Simulation summary

At the PBEsol with a finer k-mesh on r2SCAN+rVV10 geometries level, (001)-oriented polar orthorhombic ZrO2 (space group Pca2_1) between short-circuited (110)-oriented tungsten electrodes (8 cation planes thick, bcc W strained to fit the film, abrupt single-domain model, polarization counted from cubic fluorite, with 1/2 O added and 1/2 H added for each outermost cation at its top interface, at the bottom electrode) (remark: the same calculation in r2SCAN+rVV10 missed its lab check; includes any change in the interface's bonding) shows an electron barrier with polarization pointing away from the electrode minus that with it pointing toward the electrode of -0.34 eV.
At the G0W0@ωB97X-D3(BJ)//ωB97X-D3(BJ) level, gaseous (CH2SiH2)3 (name: 1,3,5-trisilacyclohexane) shows a binding energy of the occupied level numbered 1 from the HOMO, degenerate sets counted once of 10.6 eV, a binding energy of the occupied level numbered 2 from the HOMO, degenerate sets counted once of 11.2 eV, a binding energy of the occupied level numbered 3 from the HOMO, degenerate sets counted once of 11.7 eV, a binding energy of the occupied level numbered 4 from the HOMO, degenerate sets counted once of 12.5 eV, a binding energy of the occupied level numbered 5 from the HOMO, degenerate sets counted once of 13.7 eV and a binding energy of the occupied level numbered 6 from the HOMO, degenerate sets counted once of 14.3 eV.
At the r²SCAN level, Be at the coincidence interface of Cu(111) with β-Si3N4(0001) (one solute atom per 0.50 nm², matched at 9:1 surface cells, rotated by 0°, Si3N4 strained by -0.3% and -0.3%) (remark: not checked against measurements; an idealized interface, with no sites tried inside the Si3N4) shows a segregation energy at the most stable site, relative to a substitutional site in bulk Cu (negative = favorable segregation) of -0.50 eV.
According to r2SCAN+rVV10, the band of the Si-N stretch of NH bonded to two Si (mixed with the Si-N stretch of NH2 bonded to Si; one mode per cell) at the reacting site after the step N-H* + Hf(NMe2)4 → N-Hf(NMe2)3* + HNMe2 on amorphous Si3N4 slab bearing 4.3 NH2 and 4.3 NH per square nanometer of surface (1.2 nm² surface cell) (remark: such values missed their lab check in r2SCAN+rVV10; one small patch, and a learned potential made the glass; the product may have lower forms) has a harmonic normal-mode frequency of 886 cm-1.